MACE-MPA-0 (machine-learned potential) gives ordered Sn0.75Si0.25O2 (P2/m, monoclinic) a volume of 11.4 Å3/atom.

r2SCAN gives TaWN2 (P-6m2, hexagonal) a volume of 10.5 Å3/atom.